rhombohedral MgCrCl6 (R-3) / DFT (PBEsol) / bulk elastic modulus: 33 GPa
Cu2B2SSe3 (C2) / DFT (PBEsol) / bulk elastic modulus: 108 GPa